NbW2RuC4 (Cmm2); DFT (r2SCAN); mean density of states in a window of roughly ±0.2 eV centred on E_F 0.252 states/eV per atom
TiCuIn (P63mc), on the lattice of HfCuIn; hybrid DFT (HSE06); mean density of states in a window of roughly ±0.2 eV centred on E_F 0.268 states/eV per atom
AuPd (I41/amd); DFT-PBEsol; mean density of states in a window of roughly ±0.2 eV centred on E_F 0.830 states/eV per atom; free-carrier plasma energy averaged over all directions 4.858 eV; ab-plane unscreened plasma frequency 4.952 eV; free-carrier plasma energy in the c direction 4.665 eV; direction-averaged resistivity scaling figure of merit (ρ_0λ) 15.58 10⁻¹⁶ Ω m²; basal-plane ρλ 15.17 10⁻¹⁶ Ω m²
Hf3 Rh2 Ti1 (P4mm, tetragonal); DFT (r2SCAN); mean density of states in a window of roughly ±0.2 eV centred on E_F 0.657 states/eV per atom
Al1 Cu1 Pd2 (Fm-3m, cubic); DFT (LDA); mean density of states in a window of roughly ±0.2 eV centred on E_F 0.424 states/eV per atom; mean carrier speed at the Fermi energy 7.157 10⁵ m/s
cubic Laves phase NbCo₂, +2% biaxial strain in the (001) plane; hybrid DFT (HSE06); mean density of states in a window of roughly ±0.2 eV centred on E_F 0.905 states/eV per atom; energy relative to the unstrained structure 12.29 meV/atom; mean in-plane normal stress in the tension-positive convention 7.909 GPa
Y3Zn2Ga (P4/mmm); DFT (LDA); mean density of states in a window of roughly ±0.2 eV centred on E_F 0.908 states/eV per atom
As1 In2 N1 (R3m, rhombohedral); HSE03; mean density of states in a window of roughly ±0.2 eV centred on E_F 0.145 states/eV per atom